Simulation summary

At the DFT (PBEsol) level, P_Te in a sheet of BiSbSe2Te (1 in 7) shows a work function Φ of 5.5 eV.
At the GFN1-xTB (tight binding) level, monoclinic Al3In2As2P3 (Cm, no. 8) shows a volume of 23 Å^3/atom.
According to DFT (PBEsol), Sc substituting for Zr in tetragonal ZrOS (P4/nmm) (1 in 8) has a ΔE_sub of 0.9 eV.
According to DFT (r2SCAN), V_Zn⁰ in rhombohedral zinc aluminum carbide (ZnAl3C3) (R3m, no. 160) (28-atom cell) has an electronic density of states near the Fermi level (within about 0.4 eV) of 0.444 states/eV per atom.
According to HSE06@PBE, the (100) surface of HfO2 (P42/nmc) (8.9 Å film) has an electron affinity of 1.4 eV. In the lab, HfO2 (phase not stated) shows an electron affinity of 2.7 eV.
At the HSE06@PBE level, the (11-20) surface plane of trigonal gallium aluminum nitride (GaAlN2) (P3m1, no. 156) (6.3 Å film) shows a computed Eg^dir of 3.534 eV.
According to PET-OMAD-S (machine-learned potential), In_Pd (next to 5 Pd and 5 Ti) in tetragonal Ti3Pd5 intermetallic (P4/mmm, no. 123) (1 in 20) has a ΔE_sub of 0.4 eV.
At the DFT (PBEsol) level, Al_Ga⁰ in cubic Mo6GaAl intermetallic (Pm-3, no. 200) (32-atom cell, from the pure elements) shows a defect formation enthalpy ΔHf of -0.2 eV.
According to DFT (PBEsol), the (11-20) surface plane of hexagonal RuIr intermetallic (P-6m2, no. 187) (5.4 Å film) has a surface energy γ of 3.7 J m-2.
At the DFT (r2SCAN) level, the (10-10) surface of wurtzite AlN (P63mc) (10.8 Å film) (remark: doubtful: it includes the strain energy of another functional's geometry) shows a surface energy γ of 2.4 J m-2.
At the MACE-MPA-0 (machine-learned potential) level, trigonal Zn4Cd2Se3Te3 (P3m1, no. 156) shows a ΔHf of -0.6 eV atom⁻¹.
According to DFT (PBE), V_Ni⁰ in B20 NiSi (32-atom cell) has an electronic density of states near the Fermi level (within about 0.4 eV) of 0.404 states/eV per atom.
According to HSEsol, a (001) slab of SiO2 (about 9 Å thick, with S for the outermost O) has an electron affinity of 3.9 eV.
According to r2SCAN+D3(BJ), monoclinic TiZrSe3Te (Pm, no. 6) has an electronic density of states near the Fermi level (within about 0.2 eV) of 0.168 states/eV per atom.
At the DFT (r2SCAN) level, Ga_In⁰ in trigonal GaInBAs3 (P3m1, no. 156) (24-atom cell) shows an electronic density of states near the Fermi level (within about 0.4 eV) of 0.036 states/eV per atom.
According to DFT (PBEsol), the (100) surface of CoNiSi4 (Pmmn) (7.5 Å film) has an electronic density of states near the Fermi level (within about 0.2 eV) of 0.406 states/eV per atom.
According to PET-OMat-S (machine-learned potential), the (1 1 0) surface plane of orthorhombic CoNiAl2 intermetallic (Pmm2, no. 25) (4.3 Å film) has a surface energy γ of 1.3 J m-2.
According to DFT (PBE), Pb_Ag (next to 6 Ag and 6 Al) in trigonal Ag5Cu2Al5 intermetallic (P3m1, no. 156) (6.67% Pb) has an electronic density of states near the Fermi level (within about 0.4 eV) of 0.311 states/eV per atom.
According to PET-OMat-S (machine-learned potential), V_W⁰ (next to 6 Se) in trigonal MoW3Se4Te4 (P3m1, no. 156) (36-atom cell, from the pure elements) (remark: doubtful: it includes the strain energy of another functional's geometry) has a defect formation enthalpy ΔHf of 3.8 eV.
At the PBE+D3(BJ) level, a free-standing 2D crystal of tetragonal copper selenide (CuSe) (P4/nmm, no. 129) (4 layers) shows a computed band-gap energy of 0.0 eV.
According to DFT (PBEsol), a neutral Hf vacancy in HfZr2TiN4 (R3m) (32-atom cell) has a mean outward NN displacement Δr around the defect of 0.089 Å and a maximum host-atom displacement of 0.114 Å.
At the MACE-MPA-0+D3(BJ) (machine-learned potential) level, V_Zn⁰ in trigonal ZnMgSSe (P3m1, no. 156) (36-atom cell, from the pure elements) shows a defect formation enthalpy ΔHf of 3.2 eV.
At the DFT (PBEsol) level, Cd substituting for Al in InAlAsSb (Pmm2) (1 in 8) shows an a of 4.308 Å, a lattice parameter b of 4.346 Å, a c lattice constant of 6.141 Å, an average distance from the dopant site to its 4 nearest neighbors of 2.696 Å and a relative variation of the volume per atom of 0.874 %.
According to DFT (r2SCAN), monoclinic Hf9Si9C16P2 (Cm, no. 8) (close pair) (remark: doubtful) has a pair interaction energy (negative = attractive) of 2.824 eV.